First-principles data

- Ir(111), with a quarter layer of O in fcc hollows (2×2), surface Ir atom (bonded to O and 9 Ir, and to B of the adsorbate; 1.1 Å below the adsorbate-free surface's top heavy atom) beside intact adsorbed BH3, coverage 0.98 per nm²: RPBE ΔSCF on r2SCAN+rVV10 geometries (remark: its lab check passed, but had no case like this; at best metastable, as a reacted form is lower) Ir 4f7/2 core-level binding energy (CLBE, Fermi-level reference, aligned to one measured peak) 60.87 eV, Ir 4f7/2 core-level shift with respect to the substrate line 0.06 eV